Computed values

* CoCaSrF6 (P-31c): HSE06 hybrid DFT electronic dielectric constant 2.05, index of refraction (n) 1.43, birefringence magnitude 0.029, sub-gap reflectivity R 0.031, electronic dipole polarizability 8.65 Å³ per formula unit